[DFT (PBEsol)] clean (110) surface of molybdenum, band of the umbrella of CH3 bonded to C (mixed with the antisymmetric deformation of CH3 bonded to C; the lower in wavenumber of 2 such; 2 modes per cell) at the reacting site after the step ZnEt2 → ZnEt* + Et*, simulation cell of 1.1 nm² (remark: not checked against measurements; the product may have lower forms): IR band intensity per simulation cell (electric field along the surface normal) = 6.1 km/mol
[r2SCAN ΔSCF on r2SCAN+rVV10 geometries] clean (111) surface of rhodium, surface Rh atom (bonded to 9 Rh, and to S of the adsorbate; 0.1 Å above the adsorbate-free surface's top heavy atom; one of 2 alike) beside intact adsorbed MeSH, at a coverage of 1.01/nm² (remark: its lab check passed, but had no case like this; at best metastable, as a reacted form is lower): Rh 3d5/2 core-level binding energy relative to E_F (calibrated against one experimental peak) = 307.11 eV, Rh 3d5/2 CLS relative to the substrate component = -0.11 eV, ΔBE_initial(Rh 3d5/2) vs. substrate peak = -0.25 eV, final-state contribution to the Rh 3d5/2 core-level shift relative to the substrate peak = 0.14 eV
[DFT (PBEsol)] SiO2(101) (α-cristobalite, 4.9 single silanols/nm²), band of the Hf-O stretch of OH bonded to Hf (mixed with the bend of OH bonded to Hf; the 3rd highest in wavenumber of 3 such; 2 modes per cell) at the reacting site before the step Hf-O-H* + SiCl4 → Hf-O-SiCl3* + HCl (earlier: HfCl4 binds at O-H and loses Cl as HCl, then H2O replaces the grafted group's Cl with OH, releasing HCl (three times)), simulation cell of 1.6 nm²: average length of the stretching bonds = 2.028 angstrom
[HSE06 on r2SCAN geometries] Au interstitial in a-InGaZnO4, charge +1, Fermi level at the gap centre, ⟨lowest-energy site⟩ averaged over the simulation cells (remark: not checked against measurements; a learned potential made the glass): solution energy (atomic Au reference) = -2.45 eV
[one-shot HSE06 on r2SCAN+rVV10 orbitals and geometries] free-standing ZrO2 slab (parent phase: polar orthorhombic Pca21, orientation: (001), cation layers: 6), [001] polar axis, fluorine replacing oxygen 2 for 1, 1 O replaced per 27 Å² on each face, face polarity from the unrelaxed cut (remark: not checked against measurements; the film left that phase as it relaxed, and what it became depends on the search; rough, as the bare film leaves this phase): formation energy of the F-substituted slab from the clean slab and HF with loss of H2O, per O replaced by 2 F (negative if favourable) = -2.625 eV
[rev-vdW-DF2] amorphous InGaZnO4 surface model (OH coverage = 6.9 nm⁻²), band of the Si-H stretch of SiH2 bonded to N and O (the higher in wavenumber of 2 such; one mode per cell) at the reacting site before the step O-H* + O-SiH2(NEt2)* → (O)2SiH2* + HNEt2 (earlier: SiH2(NEt2)2 binds at O-H and loses NEt2 as HNEt2), simulation cell of 1.2 nm² (remark: such values missed their lab check in r2SCAN+rVV10; one small patch, and a learned potential made the glass): harmonic vibrational frequency = 2131 cm⁻¹
[RPBE on r2SCAN geometries] hexagonal tantalum diboride in P6/mmm, #191, W interstitial (W_i) (remark: not checked against measurements; it pushes an atom of B off its site): heat of solution of W from bulk tungsten = 9.68 eV
[rev-vdW-DF2] Ir(C2H4)2(acetylacetonato) complex on Ir(211) pre-dosed with 2.2 Si per nm², 1.82 nm² cell, acac: acetylacetonate (remark: an adsorbed state may be short-lived): net atoms-in-molecules (AIM) charge of the adsorbate = -0.68 e, adsorbate-induced work function change = -0.87 eV, largest harmonic frequency of the adsorbed species = 3108 cm⁻¹
[rev-vdW-DF2] Al(CH3)2* on I-precovered Al-terminated γ-TiAl(110) (7.3 I per nm²), A = 1.37 nm² (remark: this method missed its lab check on clean surfaces; the surface itself rearranges; the layer rearranges into a lower form than its reference; an adsorbed state may be short-lived; the layer has a lower arrangement that the search missed; the search may have missed a lower arrangement of the layer; may include a further rebuilding of the surface): E_form (ref. Al(s), CH4(g), H2(g)) = 0.79 eV
[r2SCAN+rVV10] pristine MgO(100) surface, ligand transfer O* + PF5 → O-PF4* + F*, which hands F to a top Mg atom (originally bonded to 5 O), cell area 1.41 nm² (remark: the saddle covers only part of the step; the saddle may be that of another motion): ZPE correction to E_a (from the adsorbed state) = -0.04 eV, change in zero-point energy from the separated reactants to the transition state = 0.01 eV
[rev-vdW-DF2] AlCl3(ads) → AlCl2(ads) + Cl(ads) over Cl-precovered (7.8 per nm²) Al/Ir-terminated IrAl(110), A = 1.02 nm² (remark: this method missed its lab check on clean surfaces' barriers; the layer rearranges into a higher form than its reference, and a lower one may exist; only an estimate, as no saddle converged; the clean surface's value is doubtful): coverage-induced shift of the transition-state energy from its clean-surface value, both relative to the gas phase = 3.04 eV
[DD-r2SCAN] wurtzite gallium nitride in P63mc, #186, O-S pair (O_N–S_N), overall spin moment 1 μB when the defect charge is +1, 0 μB when it is 0 (remark: one charge is never the lowest (negative U); the pair isn't bound at some charges; such values missed their lab check): E_opt (vertical), electron photoionization to the conduction band from charge 0 = 1.84 eV, vertical emission energy for radiative hole capture at charge state 0 = 1.85 eV
[HSE06 hybrid DFT] Si vacancy with added 2 H near the interface of pseudomorphic Si0.5Ge0.5 on Si(001), 3.4 Å on the silicon side of interface no. 1 (remark: one site in one model; not checked against measurements): binding energy (positive if bound) relative to 2 separate atoms of interstitial H 6.8 Å into the Si (Fermi level at the VBM of Si0.5Ge0.5) = 4.34 eV, binding energy (positive if bound) relative to 2 separate atoms of interstitial H 6.8 Å into the Si (Fermi level at mid-gap of Si0.5Ge0.5) = 4.51 eV, binding energy (positive if bound) relative to 2 separate atoms of interstitial H 6.8 Å into the Si (Fermi level at the CBM of Si0.5Ge0.5) = 3.36 eV
[ωB97X-D3(BJ)] gas-phase ligand-exchange reaction TiHBr3 + SiH4 → TiH2Br2 + SiH3Br: length of the new titanium–hydrogen bond in the first reaction product = 1.67 angstrom, Mayer bond order (MBO) of the newly formed Ti–H bond in the first product = 0.97, partial atomic charge (Hirshfeld) on Ti in product 1 = 0.41 e, interatomic distance R(Si-Br) of the newly created bond in the second product = 2.21 angstrom, Mayer's bond order for the new silicon-bromine bond in the second-listed product = 1.13, Hirshfeld charge on Si in the second product = 0.31 e
[DFT (PBEsol)] cubic nickel in Fm-3m, #225, kink in the {100}-microfaceted close-packed step (A step) on the (111) surface, using the kinked (9 7 13) surface without reconstruction, kink separation 6.1 Å, terraces of width 8.2 Å: decrease in kink formation energy upon structural relaxation = 25 meV, number of extra broken bonds per kink relative to the straight step (2.94 Å cutoff) = 1
[r2SCAN+rVV10] Cl-terminated (-111) surface of monoclinic HfO2 with 9.2 Cl atoms per nm², top Hf atom (originally bonded to 4 O and 3 Cl) carrying 3 dmae (the surface has 3 Cl fewer; dmae = 2-dimethylaminoethoxide), cell area 1.31 nm² (remark: includes the strain of a crowded layer): atomic charge of Hf from Bader analysis = 2.63 e, total Bader charge of the ligands = -1.78 e, outward movement of the Hf atom = 2.43 angstrom, shortest Hf–surface bond length = 2.14 angstrom, N_b(Hf–surface), remaining = 2